Computed values

Compound	Space group	System	Theory	Remark	Result
Ba2CaRuO6	I4/m	neutral O vacancy (site 1 of 2), 30-atom cell	DFT-HSE06	not the ground state; doubtful: the run may have ended in a false, metastable or unconverged electronic or spin state	electronic DOS in a window of about ±0.4 eV centered on the Fermi energy 0.196 states/eV per atom; near-E_F spin polarization 98.83 %
Cu₃Al₂Te₆	R3, No. 146	-	DFT-r2SCAN	-	formation enthalpy -0.27 eV/atom
Zr₂NbAu(1 1 0)	P4/mmm, No. 123	d_slab = 9.7 Å	SCAN+rVV10	doubtful: it includes the strain energy of another functional's geometry	surface formation energy 1.96 J m-2
TiNbCAs	P-6m2, No. 187	P(As) defect (next to 6 Ti), 1 out of 8	DFT-r2SCAN	-	lattice constant a 3.271 angstrom; lattice parameter c 11.81 angstrom; mean distance between the dopant and its 6 nearest neighbours 2.556 angstrom; lattice volume change on a per-atom basis -0.638 %